ωB97X-D3(BJ) gives gaseous Mg(SMe)2⁺ (doublet, cation of: bis(methanethiolato)magnesium) a center-to-ligand d_min(Mg–S) of 2.224 Å, a largest Mg–S separation between centre and ligand of 2.475 Å and an angle between two Mg–S bonds of 156 degrees.